{"formula": "Hf2Ru5B2As", "sg": "P4/mbm", "xc": "r2SCAN meta-GGA", "bulk resistivity times mean free path along the axis where the product is largest [×10⁻¹⁶ Ω m²]": 51.3}